CF3 adsorbed on hydroxylated monoclinic HfO2(-111), with 2.3 terminal OH and 2.3 bridging OH per nm², coverage 0.76 per nm², intact
functional: r2SCAN+rVV10
remark: not checked against measurements; a bond of the surface opens
adsorption energy (negative if bound): -1.11 eV

CHF3 adsorbed on bare rutile TiO2(110), coverage 0.87 per nm², intact
functional: rev-vdW-DF2//r2SCAN+rVV10
remark: not checked against measurements; depends on the slab's thickness
adsorption energy (negative if bound): -0.48 eV

HNMe2 adsorbed on bare β-Mo2N(001), coverage 0.69 × 10¹⁴ cm⁻², molecular state
functional: r2SCAN+rVV10
remark: this method missed its lab check; the surface is metastable, as it has a lower form
adsorption energy (negative if bound): -1.56 eV

C2H4 on fluorinated α-Al2O3(0001), bridging F density 15.3 × 10¹⁴ cm⁻², coverage 0.73 × 10¹⁴ cm⁻², molecular state
functional: r2SCAN+rVV10
remark: not checked against measurements
adsorption energy (negative if bound): -0.18 eV

RuCpEt(CO)2 adsorbed on β-Si3N4(0001) with 6.0 NH2 and 6.0 NH per nm², coverage 0.67 × 10¹⁴ cm⁻², molecular state
functional: ωB97M-V//r2SCAN+rVV10
remark: not checked against measurements
adsorption energy (negative if bound): -0.63 eV

Ru(PhEt)(chd) adsorbed on Ru(0001) precovered with 1.3 PhEt per nm², 1.59 nm² cell, PhEt: ethylbenzene, chd: 1,3-cyclohexadiene
functional: rev-vdW-DF2
remark: this method missed its lab check on clean surfaces
adsorption energy (negative if bound): -1.26 eV
change in adsorption energy from the clean surface (positive if weaker): 0.68 eV

GaMe3 adsorbed on bare rutile SnO2(110), coverage 0.78 × 10¹⁴ cm⁻², molecular state
functional: ωB97M-V//r2SCAN+rVV10
remark: not checked against measurements; depends on the slab's thickness; at best metastable, as a reacted form is lower in r2SCAN+rVV10
adsorption energy (negative if bound): -1.28 eV

SiH4 on the bare tungsten (110) surface, coverage 0.88 × 10¹⁴ cm⁻², molecular state
functional: r2SCAN+rVV10
remark: this method missed its lab check; partly dissociated, with a bond stretched by over 18%; at best metastable, as a reacted form is lower in r2SCAN+rVV10
adsorption energy (negative if bound): -3.14 eV

CF4 on the bare MgO(100) surface, coverage 0.71 × 10¹⁴ cm⁻², molecular state
functional: HSE06-D3//r2SCAN+rVV10
remark: not checked against measurements
adsorption energy (negative if bound): -0.23 eV

Mo(PhEt)2 adsorbed on Mo(110) precovered with 4.6 O per nm², 1.75 nm² cell, PhEt: ethylbenzene
functional: RPBE//rev-vdW-DF2
remark: the same calculation in rev-vdW-DF2 missed its lab check on clean surfaces
adsorption energy (negative if bound): 0.66 eV
change in adsorption energy from the clean surface (positive if weaker): 0.45 eV

CH3N(CH3)CH2C(CH3)O adsorbed on Al-terminated θ-CuAl2(001)
functional: r2SCAN+rVV10//rev-vdW-DF2
remark: the same calculation in rev-vdW-DF2 missed its lab check
adsorption energy (negative if bound): -3.22 eV
formation energy (against CH4(g), H2O(g), NH3(g) and H2(g)): 2.89 eV

NiCp2 adsorbed on α-cristobalite SiO2(101) with 4.9 single silanols per nm², coverage 0.61 × 10¹⁴ cm⁻², molecular state
functional: ωB97M-V//r2SCAN+rVV10
remark: the same calculation in r2SCAN+rVV10 missed its lab check
adsorption energy (negative if bound): -0.73 eV